{"formula": "α-AlF3(01-12) with one added AlF3 unit", "case": "added Al atom (originally bonded to 5 F) carrying 3 CF3COO (the surface has 3 F fewer), 1.92 nm² cell", "xc": "r²SCAN+rVV10", "remark": "a state may be metastable", "Bader charge on Al [e]": 2.63, "total ligand charge from Bader analysis [e]": -2.61, "displacement of the Al atom toward the vacuum [angstrom]": 1.00, "d_min(Al–surface) [angstrom]": 1.80, "remaining surface coordination of the Al atom, ligands excluded": 1}
{"formula": "ordered Mg0.5Zn0.5O", "sg": "Pmc2_1, No. 26", "case": "substitutional Al impurity at the Zn site (Al_Zn), alloy with an ordered atomic arrangement", "xc": "r2SCAN meta-GGA", "aluminum Bader net charge at a total defect charge of +1 [e]": 2.56}
{"formula": "ordered GeSe0.25S0.75", "sg": "P-1, No. 2", "case": "interstitial Al atom (Al_i), alloy with an ordered atomic arrangement", "xc": "r²SCAN+rVV10", "aluminum Bader net charge at a total defect charge of +3 [e]": 2.33, "aluminum Bader net charge at a total defect charge of +2 [e]": 2.25, "aluminum Bader net charge at a total defect charge of +1 [e]": 2.27}